DFT results

electron-induced loss of a singly charged chlorine cation from gas-phase Ge(GeH3)Cl3 leaving neutral Ge(GeH3)Cl2 and 2 free electrons by PBE0-D3(BJ)//ωB97X-D3(BJ) (remark: not checked against measurements) -> thermodynamic energy threshold E_thr at 0 K 16.77 eV
BaSnO3 perovskite, (110) film at 0% biaxial strain, space group Pm-3m by HSE06 on r²SCAN+rVV10 geometries (remark: not checked against measurements) -> calculated bandgap 2.63 eV
one He atom on free-standing graphene with a 21.8° tilt boundary of pentagons and heptagons by r²SCAN+rVV10 (remark: r2SCAN+rVV10 missed its lab check on the few such cases measured) -> energy at the top of the permeation barrier, measured from the gas-phase level 5.49 eV, E(physisorbed system) − E(clean surface) − E(free adsorbate) -0.016 eV, permeation barrier height E(TS) − E(physisorbed) 5.51 eV
β-ZrF4(100), reaction Zr* + F* + H(Me2amd)(g) → Zr(Me2amd)* + HF(g) (Me2amd = N,N'-dimethylacetamidinate) at a top Zr atom (originally bonded to 6 F), 1.54 nm² cell by r²SCAN+rVV10 (remark: not checked against measurements) -> reaction energy of the ligand uptake step -0.33 eV
amorphous SiO2 on β-Ga2O3(-201), O atom (bonded to 1 Si at 1.66 Å and 2 Ga at 1.97 to 2.29 Å; 1.1 Å into the β-Ga2O3 from the interface) in a stack by r²SCAN ΔSCF on HSE06 geometries (remark: atoms' shifts narrowly missed their lab check; one small model of the interface) -> ΔBE of O 1s (reference: mean line inside β-Ga2O3) 0.11 eV
sigma-9 (114)[1-10] symmetric tilt grain boundary in bcc Mo containing Ni, substituting for Mo 1.9 Å from the boundary plane, one solute atom per 0.84 nm² by r2SCAN (remark: this method missed its lab check) -> dopant or impurity segregation energy, bulk Mo substitutional site as zero (negative if trapped) -0.51 eV
amorphous InGaZnO4, reaction Ga-O + H2 → Ga-H + H-O of one molecule with one Ga-O bond, at one 1.86 Å bond picked as typical, with the attacked Ga bonded to 4 O, and the leaving O to 2 Ga, 1 Zn and 1 In at angles of 83°, 98° and 116° to the bond by r²SCAN+rVV10 (remark: a learned potential made the glass) -> ZPE(pre-reaction complex) − ZPE(free molecule) − ZPE(empty glass) 0.21 eV
Cu substituting for Si at the coincidence interface of tetragonal MoSi2(110) with Ti-terminated TiN(111), one solute atom per 0.71 nm², matched at 4:9 surface cells, rotated by 0.1°, TiN strained by 0.9% and 0.6% by r2SCAN (remark: not checked against measurements; an idealized interface, with no sites tried inside the TiN; the conductor would break within itself first) -> substitutional-solute segregation energy to the MoSi2 fracture surface from bulk MoSi2 (negative for favorable segregation) -1.27 eV
monoclinic HfO2 (No. 14), baddeleyite structure, axes a < b < c, β = 100°, in shear on (011) along [-100], other stresses relaxed by r2SCAN (remark: on a k-mesh that may miss the band edges) -> calculated band gap at 15.8% shear strain 4.28 eV, calculated band gap at 17.5% shear strain 4.32 eV
subsurface O interstitial in Cu(111), 2.0 O atoms/nm², most stable site up to 2.15 Å deep by BEEF-vdW on rescaled rev-vdW-DF2 geometries (remark: the same calculation in rev-vdW-DF2 missed its lab check on pure metals) -> absorption energy (O referenced to gas-phase H2O − H2, negative = exothermic) 2.10 eV, ΔE vs. O(ads) 1.31 eV
fluorinated wurtzite ZnO(10-10) with 11.9 F/nm², ligand transfer F* + HCl → Cl* + HF, which hands Cl to a top Zn atom (originally bonded to 4 F and 1 O), 1.34 nm² cell by r²SCAN+rVV10 (remark: not checked against measurements; includes a rearrangement after desorption; the surface is metastable, as it has a lower form) -> reaction energy of the product desorption step 0.05 eV
reaction hfac* + HI* → Hhfac* + I* on Rh(111), Hhfac: hexafluoroacetylacetone (enol), hfac: hexafluoroacetylacetonate by rev-vdW-DF2 (remark: this method missed its lab check; a lower minimum lies just before the saddle; the top lies below the separated reactants or products) -> transition-state energy relative to the separately adsorbed reactants -0.13 eV
gas-phase reaction YCl3(NHMe2) → YCl3 + HNMe2 by PBE0-D3(BJ) (remark: not checked against measurements) -> BDE at 298 K 160.2 kJ mol⁻¹, entropy change of the reaction at 298 K and 1 bar 156 J/(mol K)
gas-phase dissociation AsH2(OEt)⁻ → AsH(OEt) + H⁻ by ωB97M-V//ωB97X-D3(BJ) (remark: not checked against measurements; the ion is at best metastable) -> reaction energy for dissociation at 0 K 1.82 eV
β-Si3N4(0001) surface terminated with 6.0 OH nm⁻² and 6.0 NH nm⁻², reaction N-H* + MoOF4 → N-MoOF3* + HF, 1.50 nm² cell by r²SCAN+rVV10 (remark: other bonds change too; the slab has a lower form) -> length of the new Mo-N bond in the product 2.08 angstrom
(010) 180° domain wall in orthorhombic Pca21 Hf0.964La0.018Ta0.018O2, with the tetragonal pattern reversed and the polar layers in register, which is locally Pbca, one random arrangement of 168 sites by r²SCAN on r²SCAN+rVV10 geometries (remark: not checked against measurements; its three steps pass no La) -> mean barrier for the wall to move one step, held flat (with oxygen crossing the cation plane) 295 mJ/m²